| crystal | space group | system | method | remark | result | observed |
|---|---|---|---|---|---|---|
| TiSSe | P63mc | sheet, 3 layers | DFT (PBE) | doubtful | ionization potential 6.14 eV | - |
| BiAuO3 | No. 40 | (010) slab, slab thickness = 19.8 Å | SevenNet-l3i5 (machine-learned potential) | - | surface energy 0.46 J/m2 | - |
| HfZr3O8 | No. 25 | Ta_Zr (site 2 of 2), sublattice concentration 1/6 | r2SCAN meta-GGA | - | calculated widest gap near the Fermi level 3.964 eV; calculated gap between filled and empty levels 0.159 eV | - |
| Sc3InN4 | Fmmm | - | DFT (PBE) | - | calculated widest gap near the Fermi level 0.731 eV; calculated gap between filled and empty levels 0.731 eV | - |
| SrCaSn | No. 62 | (010) slab, slab thickness = 5.1 Å | DFT (PBEsol) | doubtful | work function 2.59 eV | - |
| Ge3Si | No. 156 | Si_Ge (q = 0) (site 3 of 6), 32-atom simulation cell, Si-rich chemical potentials | MACE-MPA-0 (machine-learned potential) | - | formation energy 0.02 eV | - |
| Hf3CN2 | P2/m | O substituting for N (site 1 of 3), 1 in 8 | rSCAN | - | density of states within about 0.4 eV of the Fermi level 0.254 states/eV per atom | - |
| Co2HfSi2 | No. 139 | (100) slab, slab thickness = 3.7 Å | DFT (PBE) | - | work function 4.46 eV | - |
| CdI2-type MgI2 | P-3m1 | sheet, 1 layer | HSE06@PBE | - | ionization potential 7.00 eV | - |
| InGaAlAs3 | Imm2 | (100) surface, 6.2 Å film | HSE06 hybrid DFT | - | calculated smallest direct gap 1.384 eV | - |
| Co2AsI | No. 187 | - | r2SCAN meta-GGA | - | density of states within about 0.2 eV of the Fermi level 0.670 states/eV per atom; mean Fermi velocity 3.205 10⁵ m/s | - |
| hexagonal InN | - | (11-20) slab, slab thickness = 10.6 Å | DFT (PBE) | - | calculated smallest direct gap 0.444 eV | bulk InN (P63mc): band gap 0.7 eV (approximate) |